rev-vdW-DF2 gives oP10-chromium tetraboride (remark: doubtful: it includes the strain energy of another functional's geometry) an E_f of -0.32 eV/atom. PBEsol gives VHfO4 (space group #7) (+0.75% biaxial strain in the (010) plane) a longest Hf–X distance (X = first-shell neighbor) of 2.261 angstrom and a perpendicular strain ε_⊥ along the (010) normal of -0.840 %. rev-vdW-DF2 gives ordered SnSe0.5S0.5 (space group #26) an E_f of -0.53 eV/atom. PET-MAD-S 1.6 (machine-learned potential) predicts that Al2LaKGe2 (space group #25) has a mean atomic volume of 25.1 Å³/atom.